Simulation summary

Ba-doped polar orthorhombic Hf0.5Zr0.5O2 (Pca2₁) with Ba on 3.12% of cation sites and charge-compensating vacancies on 1.56% of O sites ((001) film at -2% biaxial strain, one quasi-random Zr16Hf15BaO63 cell) was studied in DFT-r2SCAN (remark: not checked against measurements), where its calculated band-gap energy (counting any defect levels) equals 4.40 eV.
The etch step *TaBr3 + *Br → TaBr4(g) (the Ta is an adatom, and takes Br from the terrace) on Ta(110) with 3.3 Br per nm² on its terrace (1.23 nm² cell) was studied in rev-vdW-DF2//r²SCAN+rVV10 (remark: not checked against measurements; its electronic state is in doubt), where its energy change of the surface reaction up to the adsorbed products, without desorption equals 0.53 eV.